DFT results

Within TASK on r2SCAN geometries, InAlP2 (P-4m2) with 6.25% Se substitution for P (1.4×10²¹ cm⁻³) (atomically ordered alloy, neutral dopants on a regular lattice, r2SCAN cell of the dopant-free crystal, SOC off) (remark: not checked against measurements) is found to have an energy of the conduction valley at 0.21 along Γ→Z above the CBM, undoped host of 0.108 eV, a change on doping of the conduction-band valley energy at 0.21 from Γ to Z relative to EC of 0.006 eV, an energy of the R-point conduction-band valley above the conduction-band minimum (undoped host) of 0.102 eV and a doping-induced change in the R conduction-valley energy relative to the CBM of -0.013 eV.